Computed values

Compound, Symmetry, Method, Elastic stiffness constant C11 [GPa], Elastic stiffness constant C12 [GPa], Elastic stiffness constant C13 [GPa], Elastic stiffness constant C22 [GPa], Elastic stiffness constant C23 [GPa], Elastic stiffness constant C33 [GPa]
BaCa6Mg6, "Immm, orthorhombic", DFT-r2SCAN, 42.0, 17.2, 11.5, 43.6, 9.0, 51.9